compound  case  method  remark  result
gas-phase reaction HfCpCl3 + Si(NH2)4 → Hf(NH2)CpCl2 + SiCl(NH2)3  second reactant: a molecular model of an amino group; surface modeled: silicon nitride  ωB97M-V//ωB97X-D3(BJ)  not checked against measurements; the pair has a much lower bound form, so the molecule may stay on the site instead  298 K reaction enthalpy 42.2 kJ mol⁻¹; free enthalpy of reaction ΔrG at 100 °C and 1 bar 36.1 kJ mol⁻¹; free enthalpy of reaction ΔrG at 200 °C and 1 bar 34.3 kJ mol⁻¹; free enthalpy of reaction ΔrG at 300 °C and 1 bar 32.4 kJ mol⁻¹; free enthalpy of reaction ΔrG at 400 °C and 1 bar 30.5 kJ mol⁻¹
the gas-phase reaction Pt(MeCp)(CH3)3 → Pt(CH3)2 + cyclo[C(CH3)CHCH(CH3)CHCH]  -  ωB97M-V//PBE0-D3(BJ)  not checked against measurements  ΔH_298K of reaction 146.2 kJ mol⁻¹
vapor-phase oxidative addition of HI at the metal center of Ru(dmbd)(CO)2 leading to RuH(dmbd)I(CO)2  dmbd: 2,3-dimethylbutadiene  PBE0-D3(BJ)//ωB97X-D3(BJ)  the same calculation in ωB97M-V missed its lab check on transition metals' reaction enthalpies; a species has a lower, rearranged form; the path may end in a higher isomer of the product  298 K reaction enthalpy -146.6 kJ mol⁻¹
gas-phase ligand exchange Rh(C2H4)2Cp + AlH3 → RhH(C2H4)2 + AlH2Cp  -  r²SCAN-D4//ωB97X-D3(BJ)  not checked against measurements  298 K reaction enthalpy 75.4 kJ mol⁻¹
the gas-phase protolysis CuI + N2H4 → Cu(NH2NH) + HI  -  CCSD(T)//ωB97X-D3(BJ)  the same calculation in ωB97M-V missed its lab check on transition metals' reaction enthalpies  298 K reaction enthalpy 181.5 kJ mol⁻¹
ligand redistribution SiHCl3(g) + AlI3(g) → SiHCl2I(g) + AlClI2(g)  -  PBE0-D3(BJ)//ωB97X-D3(BJ)  not checked against measurements  298 K reaction enthalpy 9.7 kJ mol⁻¹
gas-phase reaction Ti(C5Me5)(OMe)3 + HF → TiF(OMe)3 + C5Me5H  -  CCSD(T)//PBE0-D3(BJ)  not checked against measurements  ΔH_298K for the reaction -19.7 kJ mol⁻¹
ligand redistribution MoOCl4(g) + AlI3(g) → MoOCl3I(g) + AlClI2(g)  -  PW6B95-D3(BJ)//ωB97X-D3(BJ)  not checked against measurements  298 K reaction enthalpy -13.0 kJ mol⁻¹
gas-phase reaction Ir(Me-amd)(CO)2 + NH3 → IrH(Me-amd)(NH2)(CO)2  Me-amd: N,N'-dimethylacetamidinate  PBE0-D3(BJ)//ωB97X-D3(BJ)  the same calculation in ωB97M-V missed its lab check on transition metals' reaction enthalpies  298 K reaction enthalpy 43.1 kJ mol⁻¹
gas-phase reaction Hf(N(CH3)2)3Cp + HOSiH2OSiH2OH → Hf(OSiH2OSiH2OH)(N(CH3)2)2Cp + HN(CH3)2  second reactant: a molecular model of a pair of neighbouring silanols; surface modeled: silica  ωB97M-V//ωB97X-D3(BJ)  not checked against measurements  298 K reaction enthalpy -126.8 kJ mol⁻¹; free enthalpy of reaction ΔrG at 100 °C and 1 bar -110.1 kJ mol⁻¹; free enthalpy of reaction ΔrG at 200 °C and 1 bar -105.7 kJ mol⁻¹; free enthalpy of reaction ΔrG at 300 °C and 1 bar -101.1 kJ mol⁻¹; free enthalpy of reaction ΔrG at 400 °C and 1 bar -96.4 kJ mol⁻¹
vapor-phase oxidative addition (OA) step Mo(CO)5 + HI → MoHI(CO)5  -  ωB97M-V//ωB97X-D3(BJ)  this method missed its lab check on transition metals' reaction enthalpies  298 K reaction enthalpy -115.0 kJ mol⁻¹; free enthalpy of reaction ΔrG at 100 °C and 1 bar -62.8 kJ mol⁻¹; free enthalpy of reaction ΔrG at 200 °C and 1 bar -48.4 kJ mol⁻¹; free enthalpy of reaction ΔrG at 300 °C and 1 bar -34.1 kJ mol⁻¹; free enthalpy of reaction ΔrG at 400 °C and 1 bar -19.8 kJ mol⁻¹
gas-phase reaction BH2(SMe) → BH + MeSH  -  ωB97M(2)//PBE0-D3(BJ)  not checked against measurements  ΔH_298K for the reaction 457.1 kJ mol⁻¹